We ran CCSD(T)//ωB97X-D3(BJ) on the gas-phase dissociative electron attachment e⁻ + TiCpCl → TiCp⁻ + Cl (remark: not checked against measurements; a ground state's spin is unsure) and found that its thermochemical threshold energy at 0 K is 4.92 eV.

When the Σ33 (441)[1-10] symmetric tilt grain boundary in CsCl-type RhAl is calculated with LAK + Landauer transport (remark: the same calculation in r2SCAN missed its lab check on pure metals' clean boundaries), the specific resistance is 4.18 fΩ m², the mean electron reflection probability is 62.7 % and the Landauer conductance per area is 0.1500 ×10¹⁵ S/m².

We ran r²SCAN+rVV10 on the reaction [C4H9S]* + ZrCl4 → Cl* + [C4H9S]ZrCl3* at a full inhibitor layer of butanethiol (bound by BuSH → C4H9S* + ½ H2; 5.6 per nm²), less one molecule per cell, on pristine TiN(100) (1.78 nm² periodic slab model) (remark: not checked against measurements; from a constrained structure, not a true saddle; its electronic state is in doubt; the reference layer relaxed to a lower form) and found that its activation barrier (from the adsorbed state) is 1.03 eV.

When an unsupported 5-cation-layer ZrO2 (101) slab cleaved from the tetragonal P42/nmc phase (indexed with a = 3.6 Å, b = 3.6 Å, c = 5.2 Å, 1 × (3 O → 2 N) per face per 45 Å² cell) is calculated with r²SCAN on r²SCAN+rVV10 geometries (remark: not checked against measurements), the energy of the crystal that it was cut from relative to the bulk monoclinic (P21/c) phase is 79.8 meV per cation.

When the gas-phase reaction Fe(guan)3 → Fe(guan)2 + guan (guan: N,N'-diisopropyl-2-dimethylamidoguanidinato) is calculated with a collision-limit estimate on r²SCAN-D4//PBE0-D3(BJ) (remark: not checked against measurements; a ground state's spin is unsure), the log10 of an upper bound on the high-pressure rate constant in s⁻¹ (200 °C) is 3.7, the log10 of an upper bound on the high-pressure rate constant in s⁻¹ (300 °C) is 6.9 and the log10 of an upper bound on the high-pressure rate constant in s⁻¹ (400 °C) is 9.2.

We ran PBEsol on HSE06 geometries on interstitial H next to interstitial H in 4H-SiC [P63mc] (4H polytype, charge -1, spin 1/2, about C1 symmetry, nucleus: Si with 1 H at 1.81 Å and 4 C at 1.89 to 1.94 Å, 3.88 Å from the atom with the most spin) (remark: this charge is never the stable one; the isotropic part lacks core polarization) and found that its isotropic ²⁹Si hyperfine coupling a is -70.2 MHz and its axial ²⁹Si hyperfine coupling b (A∥ = a + 2b) is -3.96 MHz.

When the band of the bend of NH bonded to two Si (mixed with the Si-N stretch of NH2 bonded to Si; the 3rd highest in wavenumber of 3 such; one mode per cell) at the reacting site after the step N-H* + SiMe2(NMe2)2 → N-SiMe2(NMe2)* + HNMe2 on β-Si3N4(0001) (NH2: 6.0 nm⁻², NH: 6.0 nm⁻²) (slab model with a cell area of 1.5 nm²) is calculated with rev-vdW-DF2 (remark: such values missed their lab check in r2SCAN+rVV10; the product may have lower forms), the harmonic wavenumber is 871 cm-1.

We ran LAK on r²SCAN geometries on a Zn atom (bonded to 4 O; 3.26 Å from the defect) at interstitial H (charge -1; as H on metal; nearest metals Ga at 1.5 Å, Ga at 2.7 Å, In at 2.8 Å, Ga at 3.0 Å and Ga at 3.0 Å) in amorphous In-Ga-Zn-O (In:Ga:Zn = 1:2:1) (remark: such values missed their lab check; a learned potential made the glass; usually not the lowest form at this charge; includes a lasting rearrangement of the glass) and found that its quadrupole coupling C_Q of ⁶⁷Zn is 9.7 MHz.